bare Rh(111) surface, ordered monolayer of the phosphonic acid C12H24F3O3P (R-PO(OH)2 → RPO3H* + ½ H2, R = 12,12,12-trifluorododecyl) / r²SCAN+rVV10 on rev-vdW-DF2 geometries (remark: this kind of calculation missed its lab check) / packing density with the lowest energy per molecule (out of 3.22, 4.02 and 4.6) 4.02 molecules/nm²
bare RuAl(110), ordered monolayer of the thiol C2H6S (R-SH → RS* + ½ H2, R = ethyl) / rev-vdW-DF2 (remark: this kind of calculation missed its lab check; r2SCAN+rVV10's magnetism here may be an artefact) / packing density with the lowest energy per molecule (out of 3.19, 3.99 and 5.32) 3.99 molecules/nm²
bare Ta(110), ordered monolayer of the alkyne C10H18 (R-C≡CH → RCC* + ½ H2, R = octyl) / r²SCAN+rVV10 on rev-vdW-DF2 geometries (remark: this kind of calculation missed its lab check) / packing density with the lowest energy per molecule (out of 3.72, 4.35 and 5.21) 3.72 molecules/nm²
bare Pt(111) surface, ordered monolayer of the carboxylic acid C12H22O2 (R-COOH → RCOO* + ½ H2, R = undec-10-enyl) / rev-vdW-DF2 (remark: this kind of calculation missed its lab check) / packing density with the lowest energy per molecule (out of 3.75, 4.28 and 5) 4.28 molecules/nm²